DFT results

* MgRh₂In (Cmcm, no. 63): DFT-r2SCAN average distance from Mg to its 12 nearest neighbors 2.862 Å
* Au2Cu4MgZn (C222): DFT-r2SCAN average distance from Mg to its 12 nearest neighbors 2.708 Å
* Mg₄In₄Ga (Cm, no. 8): DFT-r2SCAN average distance from Mg to its 12 nearest neighbors 3.176 Å, average distance from In to its 12 nearest neighbors 3.188 Å